Computed values

tetragonal Co5Mg2SiB2 (P4/mbm, no. 127); r²SCAN; mean Bader charge (Mg): 1.61 e; mean Bader charge (Co): -0.48 e; mean Bader charge (Si): 0.19 e; mean Bader charge (B): -0.51 e
monoclinic PtBa4SeBr2 (P2/m, no. 10); r2SCAN+rVV10; volume: 36.5 Å³/atom
BaPd(PO4)2 (R-3); r²SCAN; elastic constant (C15): 3.9 GPa
tetragonal TiZrMgSc (P4mm, no. 99); r²SCAN; field gradient Vzz (Sc): -1.24 ×10²¹ V/m²; field gradient's asymmetry (Sc): 0.00; quadrupole coupling size (Sc): 6.58 MHz; highest NQR line (Sc): 1.41 MHz; field gradient Vzz (Mg): -1.23 ×10²¹ V/m²; field gradient's asymmetry (Mg): 0.00